Computed values

At the LDA level, Pb2Bi2Se5 (space group P-3m1) (+1% biaxial strain in the (0001) plane) shows a calculated band gap of 0.3 eV.
According to PBE, MnFeCoNi (space group Pmmm, #47) has a calculated band gap of 0.0 eV.
At the PBEsol level, MgCdSSe (space group Pmm2, #25) (biaxially strained by -1% in the (001) plane) shows a calculated band gap of 1.6 eV.
At the PBEsol level, YScO3 (space group P63/mmc, #194) (-0.8% uniaxial strain parallel to [1-100]) shows a calculated band gap of 3.2 eV. In experiments on YScO3 (phase not stated), the band gap is 5.8 eV (film, co-sputtered on Ge).
At the r2SCAN level, Sr2HfZrO6 (space group P4/mbm) shows a calculated band gap of 4.3 eV.
According to GLLB-SC, GeSiO4 (space group Fmmm, #69) has a calculated band gap of 7.3 eV.
According to RPBE, PtCd3Se3Te (space group P4/mmm, #123) has a calculated band gap of 0.0 eV.
According to GW (G0W0@PBE), Zr2S3Se (space group P3m1, #156) has a calculated band gap of 1.2 eV.
According to HSE06@PBE, Hf4SSe7 (space group P3m1) (+2% biaxial strain in the (0001) plane) has a calculated band gap of 1.4 eV.
According to PBE, Hf4C3N (space group Pm-3m, #221) ((001) plane strained biaxially by +2.4%, remaining dimensions unchanged) has a calculated band gap of 0.0 eV.
At the r2SCAN level, OsCoSb4 (space group P2/m, #10) shows a calculated band gap of 0.0 eV.
According to HSE06@PBE, monoclinic Ga2Se3 has a calculated band gap of 2.0 eV. As measured, Ga2Se3 (Cc) has a band gap of 1.98 eV (β, 300 K, electrical).